DFT results

We ran DFT-r2SCAN on Co$_3$WN$_5$ (space group P6$_3$mc) and found that its density is 8.72 g/cm³, its energy above competing phases is 95 meV/atom, its cohesive energy is 5.19 eV/atom and its states at Fermi level is 0.37 per eV per atom.

When LaTiRuO$_6$ (space group P312) is calculated with DFT-r2SCAN, the net moment per magnetic atom with spins free to turn is 0.00 μB.

We ran DFT-r2SCAN on CoPd$_5$Ge$_2$Si (space group Amm2) and found that its largest atomic moment is 1.72 μB, its magnetisation is 0.00 T, its size of the spin polarisation at Fermi level is 0.00 % and its lead of parallel spins over the best other order is -8 meV per magnetic atom.

We ran r²SCAN+rVV10 on AgMn$_2$AlTe$_4$ (space group P$\bar{4}$m2) and found that its magnetic moment is 0.00 μB per atom.